Calculated properties

BaMn2Sb2 [No. 139], cell parameters taken from BaMn2As2 by PBEsol -> magnetization M 0.00 μB per atom
CoNi2Al3 [No. 123], under biaxial strain of +2% in the (001) plane, other dimensions fixed by WC -> calculated electronic band gap 0.00 eV